DFT results

formula  space group  system  expt.  theory  remark  result
beta-Si₃N₄  P6₃/m  Fe at the Si position (Fe_{Si}), overall spin moment 5 μB when the defect charge is -1, 4 μB when it is -2  -  HSE06 hybrid DFT  -  (-1/-2) level relative to the valence band maximum 3.69 eV; (-1/-2) level's depth below the conduction band minimum 2.08 eV
TaPd₂  Immm  J ∥ [11̄0] on (111), single crystal, Fuchs-Sondheimer-type diffuse surfaces with p = 0  -  r2SCAN + a Boltzmann size-effect model  not checked against measurements; its bulk resistivity comes from a calculation that missed its lab check  295 K resistivity of a 5 nm-thick film 21.5 micro-ohm cm; 295 K resistivity of a 10 nm-thick film 17.1 micro-ohm cm; 295 K resistivity of a 20 nm-thick film 14.8 micro-ohm cm
methylated a-SiO₂ (SiOCH model) with 2.8 Si-CH₃ and 1.4 OH per nm²  -  SiH4 adsorbed, slab cell with a surface area of 1.45 nm²  -  r2SCAN+rVV10  one patch of a glass that a learned potential made; the slab may have a lower form  supercell dipole moment change due to adsorption, positive when the positive end points to the vacuum -0.05 e Å; zero-point vibrational energy correction to E_ads 0.04 eV; entropy change on adsorption (harmonic approximation, 250 °C, 1 bar) -104 J/(mol K)
O atom elimination from POCl₂ upon gas-phase electron capture to leave the PCl₂⁻ anion  -  -  -  CCSD(T)//ωB97X-D3(BJ)  not checked against measurements  thermodynamic energy threshold E_thr at 0 K 3.17 eV
the gas-phase protolysis Ru(C2H5)Cp(CO)2 + HCl → RuCpCl(CO)2 + C2H6  -  -  -  PBE0-D3(BJ)//ωB97X-D3(BJ)  the same calculation in ωB97M-V missed its lab check on activation energies; one step's saddle wasn't found in DFT  ΔH_TS (298 K, singlet, step 1 of 2, vs. separated reactants) 73.0 kJ/mol
the gas-phase dissociative electron attachment e⁻ + AlMe2(GeH3) → AlMe(GeH3)⁻ + CH3  -  -  -  B2GP-PLYP-D3(BJ)//ωB97X-D3(BJ)  not checked against measurements  thermodynamic energy threshold E_thr at 0 K 1.99 eV
bixbyite Y₂O₃  -  Zn at the Y position (Zn_{Y}), 24d Wyckoff site, 6-fold oxygen coordination, average distance 2.28 Å, chemical potentials equal to those of the pure elements  -  HSE06 hybrid DFT  a hybrid suits this metal reservoir poorly; not checked against measurements  defect formation enthalpy with the Fermi energy at midgap 6.87 eV; defect charge state q (E_F at midgap) -1 e; defect formation energy at the valence band maximum (q = +2) 6.43 eV; defect formation energy at the valence band maximum (q = +1) 7.33 eV; defect formation energy at the valence band maximum (q = -1) 9.70 eV; defect formation energy at the valence band maximum (q = -3) 20.38 eV
Mo(N(CH3)2)4 adsorbed on Mo(110) precovered with 4.6 H per nm²  -  lateral cell area: 1.75 nm²  -  r2SCAN+rVV10//rev-vdW-DF2  the same calculation in rev-vdW-DF2 missed its lab check on clean surfaces  chemisorption or physisorption energy (negative if bound) -4.21 eV
aqueous-phase reaction of OH⁻ with Ge(OH)₃-GeH₃ (Ge cluster model) that breaks the Ge-Ge bond  -  3 added explicit waters, c(etchant) = 1 mol/L, along the associative path  -  PBE0-D3(BJ)/SMD//B3LYP-D4  this method missed its lab check; ωB97M-V's barriers for Ge and SiGe are far above those from measured etch rates  ΔG‡ at 25 °C (maximum rise in G from the reactants or any prior minimum) 74.0 kJ/mol; log10(k_Eyring/s⁻¹) per bond at 25 °C with 1 mol/L etchant -0.2
RuAl  Pm3̄m  substitutional Ge on the Ru sublattice at an anti-phase boundary on (110), fault vector 1/2[11̄1], slid laterally off the ideal configuration  -  RPBE on r2SCAN geometries  not checked against measurements; the reference site may not be converged  ΔE_seg (site adjacent to the fault plane, nearest position, negative = segregation favored) -0.066 eV
Ba-substituted polar orthorhombic ZrO₂ with Ba on 3.12% of cation sites and 1.56% of the O sites vacant to compensate it  -  (111) film, +1% biaxial strain, one Zr₃₁BaO₆₃ SQS  -  GGA-PBEsol  not checked against measurements  unit-cell parameter a 5.298 Å; lattice parameter b 5.073 Å; lattice parameter c 5.111 Å
amorphous Ga-Zn oxide (Ga:Zn = 1:2)  -  O atom (bonded to 1 Ga and 3 Zn at 1.87 to 2.09 Å), defect-free, quenched sample 2  -  LAK on r2SCAN geometries  such values missed their lab check; a learned potential made the glass  ¹⁷O C_Q -3.08 MHz
3C-SiC  F-43m  O on C's site, 3C polytype, charge +1, spin 1/2, about Td symmetry, nucleus: Si with 4 C at 1.87 to 1.89 Å, 3.09 Å from the atom with the most spin, mean of 12 alike  -  DD-PBE0 on HSE06 geometries  the cell is far too small for this state; the isotropic part lacks core polarization  ²⁹Si Fermi contact term -0.61 MHz; ²⁹Si dipolar hyperfine coupling T (A∥ = a_iso + 2T) -0.68 MHz
HfCp(NMe2)3 adsorbed on hydroxylated monoclinic ZrO2(-111), with 4.5 bridging OH per nm²  -  adsorbed as the whole molecule, 0.75 per square nanometre  -  ωB97M-V//r2SCAN+rVV10  not checked against measurements; at best metastable, as a reacted form is lower in r2SCAN+rVV10  E_slab+ads − E_slab − E_ads,free -1.48 eV
amorphous InGaZnO₄ quenched at 270 K/ps  -  O atom (bonded to 2 In, 1 Ga and 1 Zn; 2.61 Å from the defect) at an O vacancy (charge +2; the missing O was bonded to 3 In and 1 Ga; nearest metals In at 2.2 Å, In at 2.3 Å, Ga at 2.3 Å, In at 2.7 Å and In at 3.4 Å)  -  HSE06 on r2SCAN geometries  such values missed their lab check; a learned potential made the glass; the structure isn't a minimum in HSE06  ¹⁷O C_Q -1.15 MHz
gas-phase dissociative electron attachment e⁻ + AsH2(iPr) → AsH(iPr) + H⁻  -  -  -  B2GP-PLYP-D3(BJ)//ωB97X-D3(BJ)  not checked against measurements  thermodynamic energy threshold E_thr at 0 K 2.49 eV
substrate-free Hf₀.₅Zr₀.₅O₂ film 8 cation layers thick, cut parallel to the (010) plane of the antipolar Pbca crystal  -  indexing cell: 10.0 × 5.2 × 5.1 Å, cation order: alternating Hf/Zr planes, adsorbates: none  -  r2SCAN+rVV10  not checked against measurements; the k-mesh can miss a band edge  IE (higher-E_vac face) 8.31 eV; ionization potential (IP) at the face with the lower vacuum level 7.34 eV; electron affinity χ on the side with the higher vacuum level 4.87 eV; electron affinity relative to the lower of the film's two vacuum levels 3.89 eV; computed energy gap (counting any surface states) 3.44 eV
adsorbed TaCl₅ on a hydroxylated monoclinic HfO₂(1̄11) slab with 2.3 terminal OH, 2.3 bridging OH and 2.3 H₂O per square nanometre  -  adsorbed as the whole molecule, 0.76 per square nanometre  -  r2SCAN+rVV10  a bond of the surface opens  shortest Cl-Hf bond length between adsorbate and surface 2.68 Å; shortest Ta-O bond length between adsorbate and surface 1.86 Å; shortest hydrogen bond donated by surface O-H groups, H···Cl distance 2.05 Å; largest change in tantalum-chlorine bond length on adsorption 0.247 Å
Si-terminated PtSi(011) slab (axes b < a < c) carrying adsorbed CH₂CHC  -  -  -  rev-vdW-DF2  -  minimum adsorbate–surface C–Si distance 1.80 Å; minimum adsorbate–surface C–Pt distance 2.23 Å; max. C-C bond length (adsorbate) 1.49 Å; r_max(C–H), adsorbate-internal bonds 1.11 Å
amorphous In-Ga-Zn oxide (In:Ga:Zn = 2:1:1)  -  O atom (neighbours Ga at 1.82 Å (which has 4 O), In at 2.19 Å (6 O), In at 2.34 Å (6 O), In at 2.35 Å (5 O)), defect-free, quenched sample 4  -  HSE06 ΔSCF on r2SCAN geometries  not checked against measurements; a learned potential made the glass  O 1s core-level shift (CLS) from the mean O binding energy in the pristine film -0.18 eV
Ti(NH₂)Cl₃* dissociation into TiCl₃* and NH₂* on the N/Ti-terminated TiN(100) surface  -  -  -  rev-vdW-DF2  this method missed its lab check  forward barrier E_a,fwd, referenced to the adsorbed reactant 1.78 eV
AlN(0001), with NH2 on three in four of the top Al atoms and NH3 on the rest, carrying the product of N-H* + RuO4 → N-RuO3(OH)*  -  reaction RuO3(OH)* + H2 → (RuO3(OH)·H2)* (with its H-H bond parted), 1.00 nm² cell  -  optB88-vdW//r2SCAN+rVV10  not checked against measurements; a higher saddle may lie on the way; the polar slab has an unscreened field; the reference surface relaxed to a lower form; the surface rearranged as it relaxed  TS energy relative to separated reactants 0.53 eV; largest on-path barrier, referenced to a local minimum along the path 0.55 eV
amorphous indium gallium zinc oxide with an atomic ratio of In:Ga:Zn = 1:1:2  -  In atom (neighbours O at 2.02, 2.06 and 2.06 Å; H at 1.79 Å; nearest metal Ga at 3.16 Å; 1.79 Å from the defect) at an O vacancy holding two H (charge 0; as two H on metals; the missing O was bonded to 1 In, 1 Ga and 2 Zn; nearest metals In at 1.9 Å, Zn at 2.4 Å, Zn at 2.4 Å, Ga at 2.7 Å and Zn at 3.4 Å)  -  r2SCAN ΔSCF  not checked against measurements; a learned potential made the glass; includes a lasting rearrangement of the glass  In 3d core-level shift (CLS) from the mean In binding energy in the pristine film 0.59 eV
B-Ta₂O₅  -  In at the Ta position (In_{Ta}), under the most favourable growth conditions for the dopant, Δμ_In = -3.33 eV and Δμ_Ta = -8.07 eV relative to the elemental phases  -  r2SCAN with HSE06 band edges + a polaron self-interaction correction  not checked against measurements  defect formation energy at the valence band maximum (q = -1) 5.03 eV
Hf₀.₅Zr₀.₅O₂:N in the monoclinic P21/c phase, N on 9.38% of the anion sublattice, compensating V_O on 4.69% of sites  -  relaxed lattice parameters and positions (zero stress), one Hf₁₆Zr₁₆O₅₅N₆ SQS, no configurational averaging  -  r2SCAN+rVV10  -  effective coordination number of Hf 6.5; mean Hf bond length 2.127 Å; effective coordination number of Zr 6.4; mean Zr bond length 2.139 Å; effective coordination number of O 3.4; mean O bond length 2.134 Å
N on O's site in amorphous In-Ga-Zn oxide (In:Ga:Zn = 3:1:2)  -  at an O site originally bonded to In at 2.03 Å, In at 2.05 Å, In at 2.08 Å, Fermi level at the conduction band minimum, against ½N2 and ½O2  -  DD-PBE0  a learned potential made the glass; not checked against measurements, and a related check on crystals missed; one site in one model  defect formation energy E^f[X^q] for q = +1 6.70 eV; defect formation energy E^f[X^q] for q = -1 4.22 eV
amorphous WO3 with 4.1 OH per nm² (a model of tungsten's native oxide)  -  reaction O-H* + HfCl4 → O-HfCl3* + HCl at a full inhibitor layer of acetic acid (bound by AcOH + OH* → C2H3O2* + H2O; 3.4 per nm²), less one molecule per cell,, 1.46 nm² cell, gas at 10 Pa  -  transition-state theory on HSE06-D3(BJ)//r2SCAN+rVV10  not checked against measurements; a structure isn't fully relaxed; one patch of a glass that a learned potential made; other bonds change too; with estimated vibrations  common logarithm of the net per-site reaction rate in s⁻¹ at 150 °C, competition from other reactions ignored 0.9; common logarithm of the net per-site reaction rate in s⁻¹ at 250 °C, competition from other reactions ignored 3.1; common logarithm of the net per-site reaction rate in s⁻¹ at 350 °C, competition from other reactions ignored 3.3
an adatom of O on free-standing monolayer SnSe (puckered)  -  -  -  r2SCAN+rVV10 with spin–orbit coupling  the same atoms are lower as another defect; one charge is never the lowest in HSE06 (negative U); such values missed their lab check  (0/-1) level relative to the valence band maximum 1.04 eV; (0/-1) level's depth below the conduction band minimum 0.26 eV; ε(0/-1) − E_vac -3.60 eV
electron-induced heterolysis GaCl₂(NH₂) → GaCl₂⁺ + NH₂⁻ in the gas phase  -  -  -  PBE0-D3(BJ)//ωB97X-D3(BJ)  not checked against measurements  thermodynamic energy threshold E_thr at 0 K 11.18 eV
Si interstitial in a-WSi₂  -  geometry-optimized from the largest cavities, site average  -  PBEsol on r2SCAN geometries  not checked against measurements; a learned potential made the glass  formation energy with μ_Si = E(bulk Si) 0.08 eV
beta-Ga2O3  C2/m  N on O's site, in its lowest form at each charge  Ga2O3 (β, C2/m): defect level above the valence band 0.165 eV (film, for N, acceptor)  DD-r2SCAN  its two charges lie on unlike sites or axes; not checked against measurements  (0/-1) level relative to the valence band maximum 3.38 eV; pressure coefficient of the (0/-1) transition level relative to the valence band maximum 10 meV/GPa; pressure coefficient of the (0/-1) transition level relative to the conduction band, as depth below the CBM 35 meV/GPa
bare Si(100), with buckled dimers (p(2×2))  -  reaction ZrCl4 → ZrCl3* + Cl* (dissociative adsorption), lateral cell size 1.18 nm²  -  r2SCAN+rVV10  its k-points omit Γ, so the gap may be too wide  vacuum-aligned highest occupied eigenvalue of the initial slab -5.35 eV; slab ε_LUMO referenced to the vacuum level (before reaction) -4.90 eV